With ωB97M-V//r²SCAN+rVV10, we obtain for AlMe3 adsorbed on bare Ge(100), with buckled dimers (p(2×2)) (undissociated, 0.78 molecules/nm²) (remark: the same calculation in r2SCAN+rVV10 missed its lab check; counts from the monomer, though the vapour can be largely dimers; at best metastable, as a reacted form is lower in r2SCAN+rVV10) a ΔE_ads (negative means binding) of -0.75 eV.

With rev-vdW-DF2, we obtain for Al(CH3CH(CH2)CH3)Cl2 adsorbed on Al/Co-terminated CoAl(110) (remark: this method missed its lab check; some starts fell apart, so it may be short-lived) a binding energy to the surface (negative if bound) of -2.01 eV and an energy of formation from Al(s), CH4(g), HCl(g) and H2(g) of -1.63 eV.

With optB88-vdW//rev-vdW-DF2, we obtain for adsorbed Mo[N(CH3)2]4 on the silicon-terminated (110) surface of Mo3Si (remark: the same calculation in rev-vdW-DF2 missed its lab check; an adsorbed state has a lower form, perhaps behind a barrier) a binding energy to the surface (negative if bound) of -1.39 eV and an energy of formation from Mo(s), CH4(g), NH3(g) and H2(g) of 7.44 eV.

Calculations on CH3F on clean Cu(111) (undissociated, 1.14 molecules/nm²) with rev-vdW-DF2 (remark: the same calculation in r2SCAN+rVV10 missed its lab check) yield a ΔE_ads (negative means binding) of -0.19 eV.

With optB88-vdW//rev-vdW-DF2, we obtain for SiF4 adsorbate on Ru/Si-terminated RuSi(110) in the CsCl structure (remark: the same calculation in rev-vdW-DF2 missed its lab check) a binding energy to the surface (negative if bound) of -0.28 eV and a formation energy (gas-phase references: HF, SiH4, H2) of -5.64 eV.

With RPBE//rev-vdW-DF2, we obtain for atomic I adsorbed on Sc/Si-terminated ScSi(010) (axes c < a < b) (remark: the same calculation in rev-vdW-DF2 missed its lab check; the program warned about an electronic state) a binding energy to the surface (negative if bound) of -3.44 eV and a formation energy ΔEf with respect to gaseous HI and H2 of -2.40 eV.

With r²SCAN+rVV10//rev-vdW-DF2, we obtain for HCHO on Si-terminated NbSi2(10-12) (remark: the same calculation in rev-vdW-DF2 missed its lab check; the surface itself rearranges) a binding energy to the surface (negative if bound) of -2.11 eV and a formation energy (gas-phase references: CH4, H2O, H2) of 0.50 eV.

Calculations on GeH4 on an initially clean (111) surface of CoSi2, topmost layers Si-Co-Si (undissociated, 0.91 molecules/nm²) with vdW-DF2 (remark: not checked against measurements; at best metastable, as a reacted form is lower in r2SCAN+rVV10) yield a ΔE_ads (negative means binding) of -0.19 eV.

Calculations on adsorbed AlCl3 on unpassivated Si(100) with a p(2×2) buckled-dimer reconstruction (undissociated, 0.85 molecules/nm²) with ωB97M-V//r²SCAN+rVV10 (remark: the same calculation in r2SCAN+rVV10 missed its lab check; counts from the monomer, though the vapour can be largely dimers) yield a ΔE_ads (negative means binding) of -2.37 eV.

Calculations on tBuCOOH adsorbed on dried amorphous SiO2, with strained, exposed Si and 1.4 free OH per nm² (undissociated, 0.69 molecules/nm²) with r²SCAN+rVV10 (remark: this method missed its lab check; one small patch, and a learned potential made the glass; the surface is metastable, as it has a lower form; at best metastable, as a reacted form is lower in r2SCAN+rVV10) yield a ΔE_ads (negative means binding) of -1.76 eV.

Calculations on Ru(PhEt)(chd) adsorbed on Ru(0001) precovered with 10.1 H per nm² (1.59 nm² cell, PhEt: ethylbenzene, chd: 1,3-cyclohexadiene) with RPBE//rev-vdW-DF2 (remark: the same calculation in rev-vdW-DF2 missed its lab check on clean surfaces; the search may have missed a lower arrangement of the layer) yield a binding energy to the surface (negative if bound) of 0.78 eV and a ΔE_ads relative to the clean surface (positive = weaker adsorption) of 0.39 eV.

With ωB97M-V//r²SCAN+rVV10, we obtain for TiCl4 adsorbed on hydroxylated α-Al2O3(1-102), with 4.1 terminal OH and 4.1 bridging OH per nm² (coverage 0.82 per nm², intact) (remark: not checked against measurements; a bond of the surface opens) a ΔE_ads (negative means binding) of -2.67 eV.

Calculations on AlCl3 on fluorinated monoclinic HfO2(-111) with 18.3 F/nm² (undissociated, 0.76 molecules/nm²) with rev-vdW-DF2//r²SCAN+rVV10 (remark: not checked against measurements; counts from the monomer, though the vapour can be largely dimers; the surface is metastable, as it has a lower form; a bond of the surface opens) yield a ΔE_ads (negative means binding) of -1.32 eV.

Calculations on H2O on the unhydroxylated clean wz-ZnO(10-10) surface (undissociated, 0.75 molecules/nm²) with RPA+rSE@PBEsol//r²SCAN+rVV10 yield a ΔE_ads (negative means binding) of -1.17 eV.

Calculations on CH2CHCH2-precovered Rh(111) (3.0 CH2CHCH2 per nm²) with adsorbed N2H4 (periodic surface cell of 1.01 square nanometres) with r²SCAN+rVV10//rev-vdW-DF2 (remark: the same calculation in rev-vdW-DF2 missed its lab check on clean surfaces; the slab's lower magnetic state isn't used) yield a binding energy to the surface (negative if bound) of -1.21 eV and a ΔE_ads relative to the clean surface (positive = weaker adsorption) of 0.55 eV.

Calculations on O2(ads) on Ir(111) (1.9 CH3C5H4/nm² preadsorbed) (periodic surface cell of 1.61 square nanometres) with r²SCAN+rVV10//rev-vdW-DF2 (remark: the same calculation in rev-vdW-DF2 missed its lab check on clean surfaces) yield a binding energy to the surface (negative if bound) of -1.71 eV.

Calculations on the β-Si3N4(0001) surface bearing 6.0 NH2 and 6.0 NH per nm², with adsorbed ZrCl4 (undissociated, 0.67 molecules/nm²) with r²SCAN+rVV10 (remark: not checked against measurements) yield a ΔE_ads (negative means binding) of -1.32 eV.

Calculations on AlCl3 adsorbed on TiN(111) with a full monolayer of NH at the next N lattice sites (undissociated, 1.08 molecules/nm²) with RPA@PBEsol//r²SCAN+rVV10 (remark: not checked against measurements; an idealized termination; counts from the monomer, though the vapour can be largely dimers; a bond of the surface opens) yield a ΔE_ads (negative means binding) of -2.10 eV.

With rev-vdW-DF2, we obtain for OH on clean Pd(111) (undissociated, 0.95 molecules/nm²) (remark: the same calculation in r2SCAN+rVV10 missed its lab check) a ΔE_ads (negative means binding) of -2.64 eV.

With RPA@PBEsol//r²SCAN+rVV10, we obtain for AlMe2Cl adsorbed on chlorinated rutile TiO2(110), with 2.6 terminal Cl and 2.6 bridging Cl per nm² (undissociated, 0.87 molecules/nm²) (remark: not checked against measurements; depends on the slab's thickness; counts from the monomer, though the vapour can be largely dimers; at best metastable, as a reacted form is lower in r2SCAN+rVV10) a ΔE_ads (negative means binding) of -1.39 eV.

Calculations on EtI adsorbed on Co(0001), with a full layer of H in fcc hollows (undissociated, 1.19 molecules/nm²) with r²SCAN+rVV10 (remark: not checked against measurements) yield a ΔE_ads (negative means binding) of -0.42 eV.

Calculations on TiCl4 on clean monoclinic ZrO2(001) (undissociated, 0.93 molecules/nm²) with RPBE-D3//r²SCAN+rVV10 (remark: not checked against measurements; the surface is metastable, as it has a lower form; at best metastable, as a reacted form is lower in r2SCAN+rVV10) yield a ΔE_ads (negative means binding) of -2.06 eV.

Calculations on Zr(NEtMe)4 adsorbed on bare NiSi(010), in the setting Pnma, whose b is the shortest axis (undissociated, 0.44 molecules/nm²) with r²SCAN+rVV10 (remark: not checked against measurements; partly dissociated, with a bond stretched by over 18%; the thin slab distorts; the surface is metastable, as it has a lower form) yield a ΔE_ads (negative means binding) of -3.59 eV.

With rev-vdW-DF2//r²SCAN+rVV10, we obtain for SiMe2(NMe2)2 adsorbed on a free monolayer of WSe2 (undissociated, 0.66 molecules/nm²) (remark: not checked against measurements) a ΔE_ads (negative means binding) of -0.49 eV.